Computed values

Crystal  Symmetry  Case  Theory  Mean NN distance [angstrom]  Minimum first-shell coordination distance d_min of S [angstrom]  First-shell S bond distance (max.) [angstrom]
Ag2CdZrS4  I-42m  -1.5% biaxial strain in the (100) plane, other dimensions held  HSE  2.457  2.409  2.540